Computed values

Crystal, Case, Theory, Remark, Transition level above valence band of In0.5Ga0.5As (-1/-3) [eV]
an In vacancy near the interface of Al2O3 on In0.5Ga0.5As(110), "2.6 Å into the In0.5Ga0.5As from interface 2, the lower (110) face of In0.5Ga0.5As against Al2O3, at a site bonded to 4 As", DFT-r2SCAN, one site in one model; one charge is only metastable; includes a wider rearrangement of the stack; the defect moves or rebonds away from this site; not converged with the cell's size; a charge may be bound only by the small cell; an unsure charge correction; the same calculation in HSE06 missed its lab check, 0.58